Computed values

With PBEsol, we obtain for Ga2BP3 (Imm2) (ε_biax = -3% in the (001) plane) a longest distance from Ga to its first shell of neighbours of 2.328 Å and a strain normal to the (001) plane of 2.196 %.

Calculations on La4HfZr2O12 (R-3) (+2% axial strain in the [11-20] direction) with PBE0@PBE yield a computed smallest direct gap of 6.602 eV.

With SCAN, we obtain for bct Sn (I4/mmm) (uniaxial [100] strain of -3.6%, laterally clamped) (remark: doubtful) an energy relative to the unstrained cell of 8.734 meV/atom.

Calculations on Sr5FeCr4O14 (P-3m1) with PBE+U yield a formation energy of -2.56 eV/atom.

With PET-OMAD-S (machine-learned potential), we obtain for ordered Si1.5Ge3.5C (Cm) a volume of 17.9 Å³/atom.

Calculations on V3Fe2Ir (Pmma) with PBE yield a formation energy of -0.23 eV/atom.

With LDA, we obtain for SnGe2Se2Te (P3m1) a computed smallest direct gap of 0.363 eV.

With PBE, we obtain for HfCr2N3 (I4/mmm) a net magnetic moment of 0.93 μB/atom.

Calculations on RbBr2I (P4/mmm) with PBE yield a formation energy of -0.92 eV/atom.

Calculations on LuTe (Fm-3m) (at the lattice parameters of LuSe) with PBE yield an elastic constant C44 of 2.34 GPa and a Poisson's ratio (Hill average) of 0.382.

Calculations on NaLiNbO2 (P3m1) (P = 10 GPa) with PBE yield a lattice constant a of 2.865 Å, a lattice constant c of 8.002 Å, a density of 4.520 g/cm³, a mean distance to the nearest neighbour of 2.072 Å, a shortest distance from O to its first shell of neighbours of 1.901 Å and a longest distance from O to its first shell of neighbours of 2.248 Å.

Calculations on SnPbGe2 (P-4m2) with revPBE (remark: doubtful) yield a density of states within about 0.2 eV of the Fermi level of 0.094 states/eV per atom.

Calculations on NiSn3P4 (I-42m) (P = 4 GPa) with LDA (remark: doubtful) yield a density of states within about 0.2 eV of the Fermi level of 0.049 states/eV per atom.

Calculations on Hf2Ti2VN5 (R-3m) (-3% axial strain in the [11-20] direction) with PET-OMAD-S (machine-learned potential) yield an energy relative to the unstrained cell of 9.668 meV/atom and a uniaxial stress, positive in tension of -10.35 GPa.

With PBE+D3(BJ), we obtain for ordered CdCl1.5Br0.5 (P3m1) a mean electron effective mass of 0.35 m_e.

With PBE, we obtain for Li2FeTe2 (P-4m2) (ε_biax = +1% in the (001) plane, all other strains zero) (remark: not the ground state; doubtful) a density of states within about 0.2 eV of the Fermi level of 0.833 states/eV per atom.